| Compound | Symmetry | Functional | ΔE_f [eV/atom] | experimental value |
|---|---|---|---|---|
| hexagonal Na-Mg-Pt compound Na2MgPt3 | P6_3/mmc | r2SCAN meta-GGA | -0.55 | - |
| tetragonal potassium gallium oxide (KGaO2) | I-42d | r2SCAN+rVV10 | -2.09 | - |
| monoclinic actinium ruthenium sulfide (Ac5RuS4) | C2/m | r2SCAN meta-GGA | -1.85 | - |
| triclinic Ca3V12O32B | P1 | HSE06 hybrid DFT | -2.59 | - |
| rhombohedral copper magnesium tin sulfide (Cu2MgSn3S8) | R-3m | r2SCAN+rVV10 | -0.68 | - |
| trigonal hafnium zirconium nitride (Hf2Zr3N4) | P-3m1 | r2SCAN meta-GGA | -1.73 | - |
| tetragonal Ta-W-Pb compound TaW4Pb | P4/nmm | r2SCAN meta-GGA | 0.12 | - |
| NaDyPd6O8 | Pm-3 | r2SCAN meta-GGA | -1.29 | - |
| orthorhombic CaBaSiO4 | Pnma | r2SCAN meta-GGA | -3.27 | - |
| hexagonal Ti36CaSi17N18 | P-6m2 | r2SCAN meta-GGA | -1.27 | - |
| tetragonal silver tin selenide (AgSn4Se5) | I4/m | r2SCAN+rVV10 | -0.39 | - |
| InSnAsO6 | P-31c | r2SCAN+rVV10 | -1.71 | - |
| orthorhombic Pd-Be-Al compound Pd13Be11Al2 | Cmmm | r2SCAN meta-GGA | -0.61 | - |
| hexagonal Cd-Al compound CdAl | P6_3/mmc | r2SCAN+rVV10 | 0.07 | - |
| monoclinic Cd3Cu8GdGe4AsTe4Se11 | Pm | r2SCAN+rVV10 | -0.39 | - |
| Al2ZnO4 spinel | Fd-3m | r2SCAN meta-GGA | -2.90 | formation enthalpy -2071.1 kJ/mol, or -3.0665 eV/atom (cubic, 298 K) |
| orthorhombic holmium erbium osmium boride (HoErOsB6) | Pbam | DFT-LDA | -0.75 | - |
| monoclinic lithium yttrium copper oxide (LiY7Cu16O32) | P2 | HSE06 hybrid DFT | -1.57 | - |
| tetragonal BaB2S | P4/mmm | r2SCAN meta-GGA | -1.21 | - |
| rhombohedral Ba2PI | R-3m | HSE06 hybrid DFT | -1.63 | - |
| Mg2IrGa | P63/mmc | r2SCAN+rVV10 | -0.48 | - |
| NaCa2NiCl3 | P4/mmm | r2SCANh | -1.50 | - |
| tetragonal aluminum vanadium tungsten oxide (AlVW2O10) | P-4 | r2SCAN meta-GGA | -2.51 | - |
| monoclinic La23RuO48 | Pm | r2SCAN meta-GGA | -3.01 | - |